Calculated properties

At the DFT-HSE06 level, P₃Cl₁₄Br (#87) (under uniaxial strain of -1% in the [110] direction) shows a calculated smallest direct gap of 2.897 eV.

At the HLE17 level, GeS₂ (#122) (uniaxial strain ∥ [001]: +3%, transverse dimensions constant) shows a calculated smallest direct gap of 3.049 eV.

At the GLLB-SC level, Ba₂Sc₂O₅ (#55) (at a pressure of 2 GPa) shows a calculated smallest direct gap of 6.088 eV.

At the DFT-HSE06 level, TlAsP2Te6 (P21) shows a calculated smallest direct gap of 0.942 eV.